Calculated properties

formula; system; functional; indium-115 quadrupole coupling constant eQV_zz/h [MHz]; ∫(ρ↑ − ρ↓) dV over the atom's Voronoi cell [electrons]
c-indium sesquioxide; nearest-neighbor Zn_In–F_O pair, charge +1, spin 1/2, on the In site with 6 O at a mean 2.19 Å, about C1 symmetry, nucleus: In with 6 O at 2.17 to 2.22 Å, 2.22 Å from the atom with the most spin; PBEsol on HSE06 geometries; 144; -0.001